{"formula": "chalcopyrite MgSiN2", "sg": "I-42d", "xc": "r²SCAN", "energy above competing phases [meV/atom]": 33}
{"formula": "HfO2", "sg": "Pa-3, #205", "xc": "r²SCAN", "net magnetic moment [μB per atom]": 0.00}
{"formula": "Pt2Se3S", "sg": "P-3m1, #164", "case": "(01-14) face", "xc": "r²SCAN+rVV10", "work function [eV]": 5.54}
{"formula": "MnFe", "sg": "Pm-3m, #221", "xc": "r²SCAN", "shear modulus [GPa]": 75, "Young's modulus [GPa]": 185}